r2SCAN meta-GGA gives Sr$_2$NiHfS$_5$ [Cmc2$_1$, no. 36] a distance to the convex hull of 52 meV per atom, a cohesive energy of 5.03 eV atom⁻¹, a crystal density of 4.70 g/cm3 and a SOC-corrected formation energy of -1.767 eV atom⁻¹.
r2SCAN meta-GGA predicts that MgTi2CrIr2Al2 [P-4m2] has a logarithmic derivative of the magnetic moment with respect to volume of 1.61 and a bulk modulus of 175 GPa.
r2SCAN meta-GGA gives Na$_2$HfTe$_3$O$_{12}$ [R$\bar{3}$m, no. 166] a calculated smallest same-k valence-to-conduction gap with SOC of 2.83 eV.
r2SCAN meta-GGA predicts that ScCd7 [Cmcm] has a L* of 84, a CIELAB a* of 2, a yellowness (b*) of -2 and a chroma C* of 3.
r2SCAN+U gives MnPO$_4$ (manganic phosphate) [C2/c, no. 15] an electron effective mass along a direction 6° from [100] of 1.6 m_0, an electron m* (∥ b) of 2.3 m_0 and an effective mass of electrons at an angle of 6° to the normal of the ab plane of 10 m_0.
r2SCAN+rVV10 predicts that Ba$_4$AsOTe [Cmcm, no. 63] has an unscreened intraband plasma energy of 2.03 eV, a smallest eigenvalue of the unscreened plasma frequency tensor of 1.48 eV, a lowest plasmon energy ħω_pl of 1.34 eV, a transparency window width above the plasmon energy of 0.00 eV, an absorptance averaged over the solar spectrum in the opaque limit of 74 % and a fraction of daylight transmitted by a 10-nm-thick film of 68 %.
r2SCAN meta-GGA gives MoCoP [P-62m] a ⟨μ$_{spin}$(Co)⟩ including induced moments of 0.20 μ_B.
r2SCAN meta-GGA predicts that Y$_4$AgIn$_3$ [P4/mmm, no. 123] has a bulk modulus K of 64 GPa.
r2SCAN shifted to the HSE06 gap predicts that YSc$_5$N$_6$ [C2/m, no. 12] has a refractive index n$_b$ at 589 nm of 3.52, a n(589 nm) at 46° from the a axis of 3.55 and a n(589 nm) at 26° from c of 3.61.
r2SCAN+rVV10 gives SnSb (tin antimonide) [I4mm, no. 107] an unscreened intraband plasma energy of 7.01 eV, a smallest eigenvalue of the unscreened plasma frequency tensor of 2.75 eV, a lowest plasmon energy ħω_pl of 14.57 eV, an interband threshold energy E$_{ib}$ of 0.68 eV, a plasmonic quality factor −ε$_1$/ε$_2$ at 633 nm of 0.39 and an absorptance averaged over the solar spectrum in the opaque limit of 33 %.
r2SCAN+U predicts that La$_2$MgMoO$_6$ [P$\bar{1}$, no. 2] has a shear modulus G of 65.4 GPa, a tensile modulus of 172 GPa, a Poisson's ratio of 0.31, a crystal density of 6.47 g/cm3, a bulk modulus of 149 GPa and a universal elastic anisotropy (A$_U$) of 0.57.
r2SCAN meta-GGA gives Mg$_5$Au$_4$Bi [P4/mmm, no. 123] an optical reflectivity R at 450 nm of 81 %, an optical reflectivity R at 550 nm of 85 %, an optical reflectivity R at 633 nm of 85 % and an optical reflectivity R at 650 nm of 84 %.
r2SCAN+rVV10 gives K$_3$PaPu$_2$Se$_6$ [C2/m, no. 12] a calculated total gap width in the non-metallic spin channel of 3.06 eV.
r2SCAN meta-GGA predicts that YAlCO [P6$_3$mc, no. 186] has a density of states effective mass for electrons of 1.5 m_0, a conduction-band effective DOS at 300 K of 4.6e+19 cm^-3, an energy of the next conduction band above the lowest one of 0.17 eV, an effective mass of holes of 0.97 m_0, a density of states effective mass of holes of 1.9 m_0 and a 300 K effective density of valence-band states N$_V$ of 6.4e+19 cm^-3.
r2SCAN meta-GGA predicts that CeAuGe [P6$_3$mc, no. 186] has a Ce 5d electron count per atom (filled states) of 2.0, an occupied Ce 5d band center relative to the Fermi level of -3.08 eV, a Ce 4f electron count per atom (filled states) of 1.2, an occupied Ce 4f band center relative to the Fermi level of -0.55 eV, an Au 5d electron count per atom (filled states) of 9.5 and an occupied Au 5d band center relative to the Fermi level of -5.43 eV.
r2SCAN+rVV10 gives K2NaSbCl6 [P21/c] a mean atoms-in-molecules (AIM) charge on K of 0.87 e, a mean atoms-in-molecules (AIM) charge on Na of 0.88 e, a mean atoms-in-molecules (AIM) charge on Sb of 1.71 e and a mean atoms-in-molecules (AIM) charge on Cl of -0.72 e.
r2SCAN meta-GGA gives Ca$_2$Ni$_2$Zn [Immm, no. 71] a mean atomic volume of 18.9 Å3/atom.
r2SCAN meta-GGA gives TiPdAuGa [F-43m] a mean atomic volume of 15.7 Å3/atom.
r2SCAN+rVV10 predicts that Tl$_2$PbCl$_2$F$_2$ [I4/mmm, no. 139] has a calculated min. direct gap of 3.05 eV and a calculated band gap including spin-orbit coupling of 2.51 eV.
r2SCAN+U predicts that SrNiF$_5$ [C2/c, no. 15] has a distance to the convex hull of 31 meV per atom and a crystal density of 3.77 g/cm3.
r2SCAN meta-GGA gives NaNbSeS [P6$_3$mc, no. 186] a CBM effective mass of 0.63 m_0.
r2SCAN meta-GGA predicts that FeNi$_3$ [Pmmn, no. 59] (remark: metallic, and in good metals electrons carry most of the heat) has a κ$_e$ at 300 K (Wiedemann–Franz, PBEsol) of 270 W/mK, a ratio of bulk modulus to shear modulus of 2.16, a speed of sound (longitudinal) of 6.17 km s⁻¹, a transverse acoustic velocity of 3.30 km s⁻¹, an average speed of sound of 3.69 km s⁻¹, a θ$_{Debye}$ of 496 K and a minimal lattice thermal conductivity (k$_{min}$) of 1.5 W/mK. When FeNi3 (phase not stated) is measured, the Debye temperature is 400 K (calorimetric, approximate value, specific heat).
r2SCAN meta-GGA predicts that PdRhIrS4 [Imma] has a N(E$_F$) with SOC of 0.58 per eV per atom.
r2SCAN+U predicts that Sr$_3$La$_2$CoFe$_4$O$_{15}$ [R$\bar{3}$m, no. 166] has an abs(C$_Q$) for Co of 114 MHz and a frequency of the uppermost Co NQR line of 24.4 MHz.